DFT results

crystal & system & method & remark & ω$_{max}$(Γ) [1/cm] \\
\hline
CsCl-type RhIn & - & LDA & without LO-TO splitting & 184 \\
wurtzite magnesium telluride & - & PET-OMAD-S (machine-learned potential) & without LO-TO splitting & 259 \\
hexagonal close-packed silver & +1% biaxial strain in the (0001) plane, other dimensions held & EAM (force field) & without LO-TO splitting & 165 \\
AlB2-type zirconium diboride & at 7.5 GPa & PET-OMAD-S (machine-learned potential) & without LO-TO splitting & 775 \\